DFT results

compound & symmetry & system & theory & remark & result \\
\hline
Pt-Ni compound Pt$_5$Ni$_3$ & P4/mmm & magnetic moments reversed on every other (110) plane & GGA-PBEsol & - & density of states within about 0.4 eV of the Fermi level 1.734 states/eV per atom; largest spin moment on one atom 0.308 μB; energy relative to the ferromagnetic start 27.31 meV per Ni atom \\
alpha-TiAu & - & (001) in-plane biaxial strain of +1% & GGA-PBEsol & - & density of states within about 0.2 eV of the Fermi level 0.526 states/eV per atom; mean Fermi velocity 3.920 10⁵ m/s; energy relative to the unstrained cell 1.890 meV/atom; mean in-plane stress, positive in tension 1.921 GPa \\
Y5ScGa2O2 & Amm2 & - & GAM & - & density of states within about 0.2 eV of the Fermi level 0.780 states/eV per atom \\
HfSn$_2$SSe$_5$ & P3m1 & - & DFT-LDA & doubtful: it includes the strain energy of another functional's geometry & energy of formation -0.71 eV per atom \\
K4CuAgSbBi & Cm & +1.5% uniaxial strain along [001], other dimensions held & GLLB-SC & - & calculated band gap 2.36 eV \\
molybdenum gallium carbide (Mo$_2$GaC) & P-6m2 & - & r²SCAN & doubtful: the average over energy may be far from the value at the Fermi level itself, and can even change the other way & density of states within about 0.2 eV of the Fermi level 0.550 states/eV per atom \\
EuFCl & P4/nmm & +1% uniaxial strain along [001] & PBEsol+SOC & doubtful: the gap is so narrow that the bands may be inverted & mean electron mass 1.09 electron masses \\
La$_2$Pd$_4$GeSb$_3$ & P-4m2 & - & r²SCAN & - & density 8.585 g/cm³; mean distance to the nearest neighbour 2.795 Å; lattice constant a 4.592 Å; lattice constant c 10.47 Å; mean distance from the Pd site to its first shell of neighbours 2.642 Å \\